- gaseous Nb(NMe2)4⁺, singlet, cation of: tetrakis(dimethylamido)niobium: ωB97X-D3(BJ) zero-point energy 9.003 eV
- gaseous dimethylsilane (SiH2Me2), C atom (bonded to 3 H and Si; one of 2 alike), one molecule in free space: HSE06 ΔSCF on r2SCAN+rVV10 geometries C 1s core ionization energy (vacuum-level reference, calibrated using one measured peak) 290.16 eV, E_B(C 1s) − E_B(C 1s of C bonded to 4 H in gas-phase CH4) -0.68 eV
- amorphous In-Ga-Zn oxide (In:Ga:Zn = 1:1:2), O atom (bonded to 2 In and 2 Zn; 2.34 Å from the defect) at an O vacancy holding two H (charge 0; as two H on metals; the missing O was bonded to 3 In and 1 Zn; nearest metals In at 2.1 Å, Zn at 2.3 Å, In at 2.5 Å, In at 2.6 Å and Zn at 3.4 Å): HSE06 on r2SCAN geometries (remark: such values missed their lab check; a learned potential made the glass; includes a lasting rearrangement of the glass) ¹⁷O NMR quadrupolar coupling parameter C_Q 2.79 MHz
- clean (100) facet of the cubic polymorph of TaN (distorted structure), surface Ta atom (bonded to 5 N, and to C of the adsorbate; 0.7 Å below the adsorbate-free surface's top heavy atom) beside intact adsorbed SiMe3(NHSiMe3), adsorbate coverage of 0.65 per nm²: r2SCAN+rVV10 (remark: the thin slab distorts; the surface is metastable, as it has a lower form; at best metastable, as a reacted form is lower) length of the shortest tantalum–nitrogen bond 2.16 Å, longest Ta-N bond distance 2.29 Å, bond length between surface Ta and adsorbate C 2.75 Å
- alpha-quartz silica (P3_221), nearest-neighbor H(i)–C(Si) pair, C1 geometry, q = +1: r2SCAN H-O bond distance at the defect site 0.969 Å, H···O distance from the defect H atom to the nearest acceptor it points toward 2.182 Å, average distance between the defect C atom and 3 neighboring O atoms 1.280 Å, net spin magnetic moment 0 μB
- beta-silicon nitride (P6_3/m), In(i) diffusion, path: the lowest for long-range travel along one line, charge +1: r2SCAN (remark: not checked against measurements) E_mig 0.05 eV, migration volume ΔV_m = ∂E_m/∂P 0.0 Å3, strain derivative of the migration barrier for biaxial strain in the (001) plane (tensile positive) -5 meV/%, dE_m/dε (uniaxial stress ∥ [100], tensile ε > 0) -2 meV/%
- gaseous Ir(allyl)(CO)3, name: (allyl)tricarbonyliridium: binary-encounter-Bethe (BEB) theory on Hartree-Fock orbitals with an ωB97M-V threshold (remark: not checked against measurements; Hartree-Fock's electronic state may differ from DFT's) electron-impact total ionization cross section (TICS) at 10 eV 0.327 Å², electron-impact total ionization cross section (TICS) at 12 eV 1.10 Å², electron-impact total ionization cross section (TICS) at 15 eV 2.72 Å², electron-impact total ionization cross section (TICS) at 20 eV 6.01 Å², electron-impact total ionization cross section (TICS) at 30 eV 12.3 Å², electron-impact total ionization cross section (TICS) at 50 eV 18.0 Å²
- m-HfO2 (100) slab in vacuum (P21/c, 6 cation layers), NH3 uptake: 2 per 27 Å² per face: one-shot HSE06 on r2SCAN+rVV10 orbitals and geometries (remark: not checked against measurements; sensitive to the arrangement of H) ionization potential change ΔI compared with the bare slab (bulk valence band top to vacuum level, both faces averaged) -3.49 eV